First-principles data

At the RPBE level, the fcc Ir Σ7(321)[-111] symmetric tilt GB with Ag solute (1.21 solute atoms per nm²) (remark: the same calculation in r2SCAN missed its lab check) shows a minimum segregation energy over all sites, relative to the most stable bulk Ir site (negative if bound) of -0.40 eV.